orthorhombic Ta2MoSi6 [Immm] was studied in PET-OMat-S (machine-learned potential), where its shear modulus (Hill average) equals 135.4 GPa, its Young's modulus (Hill average) equals 326.1 GPa, its Poisson's ratio (Hill average) equals 0.204, its longitudinal speed of sound in a polycrystal equals 6.728 km/s, its transverse speed of sound in a polycrystal equals 4.103 km/s and its elastic Debye temperature equals 555.0 K.